Calculated properties

- CdCN2 (R-3m), Fe substituting for Cd, 1 in 13: HSE06+SOC calculated E_gap (HOMO-LUMO) 3.119 eV, total spin moment ms of the cell 3.997 Bohr magnetons, maximum site-projected spin moment 3.634 Bohr magnetons, maximum absolute site-resolved orbital moment m_orb 0.004 Bohr magnetons
- ordered Hf₁.₅Zr₀.₅BiP (#156), Ta dopant on a Zr site, 1 in 4: r2SCAN lattice parameter a 3.838 Å, length of lattice vector c 13.33 Å, mean distance between the dopant and its 3 nearest neighbours 2.503 Å, ΔV/V (per-atom volumes) -0.860 %